compound & space group & system & measured & functional & remark & result \\
\hline
Ge1 K3 Se3 & C2/m & - & - & r2SCAN & without LO-TO splitting & highest Γ-point phonon frequency 296 1/cm \\
YScAg4 & C2/m & +1% biaxial strain in the (010) plane & - & r2SCAN & - & mean atomic volume 20 Å3/atom \\
NaScBi2O6 & R3 & -3% biaxial strain in the (0001) plane & - & MACE-MPA-0 (machine-learned potential) & - & mean atomic volume 14 Å3/atom \\
SrZn2F6 & C2/m & - & - & PBEsol & - & Debye temperature from elastic constants 317.1 K \\
Sb2 Se1 & P4/nmm & - & - & HSE06+D3(BJ) & - & near-Fermi-level density of states (DOS, window half-width ≈ 0.2 eV) 0.324 states/eV per atom \\
TaRhPtPd & I-4m2 & - & - & r2SCAN & - & phonon contribution to the basal-plane electrical resistivity at 300 K 16.74 μΩ cm; phonon-limited resistivity along the c axis at 300 K 13.43 μΩ cm; e-ph coupling constant 0.299; conduction-electron mean free path at 300 K 8.584 nm \\
VOsSb & F-43m & - & - & PET-OMat-S (machine-learned potential) & - & longitudinal wave velocity of the polycrystalline aggregate 4.054 km/s; S-wave velocity of the polycrystalline material 1.528 km/s; Debye temperature from elastic constants 194.2 K \\
B20 chromium monogermanide & - & - & - & HSE12 & doubtful & mean atomic volume 17 Å3/atom \\
Hg3 S4 Zn1 & R3m & - & - & r2SCAN & - & mean atomic volume 24 Å3/atom \\
BaTa2O6 & Pbam & - & BaTa2O6 (tetragonal, P4/mbm): band gap = 3.8 eV & PBEsol & - & calculated E$_{g}$^dir 3.565 eV \\
Al1 Hf4 & I4/m & - & - & r2SCAN & doubtful & room-temperature resistivity 106 μΩ cm \\
As3 Ga3 In1 P1 & Pmm2 & - & - & M08-HX & - & calculated band gap 3.7 eV \\